Computed values

PBEsol run on Hf2GeSiO8 (C2), neutral O vacancy (next to 1 Si), 24-atom cell, from the pure elements (remark: doubtful: it relaxed to a cell whose proportions differ from the given one's by over 8%) finished: formation energy = 5.96 eV
PET-MAD-S 1.6 (machine-learned potential) run on Ga3Al2N2P3 (I-4m2), neutral native Ga interstitial, 50-atom cell, from the pure elements finished: formation energy = 2.26 eV
SG4 run on PbCd5S2Se4 (Cm), neutral Se vacancy (site 2 of 4), 36-atom cell, from the pure elements (remark: doubtful: it includes the strain energy of another functional's geometry) finished: formation energy = 3.02 eV
r2SCAN run on RhPd2In4 (I4/mmm), neutral In vacancy, 28-atom cell, from the pure elements finished: formation energy = 1.22 eV